Ni₆Ge₂Si in P-62m, No. 189, interstitial carbon atom (Cᵢ) by DFT-r2SCAN -> binding energy of an extra carbon atom to the host lattice -3.08 eV, partial atomic volume of a single added C atom 9.5 Å3, change in total magnetic moment of the cell on adding one C atom 0.00 μ_B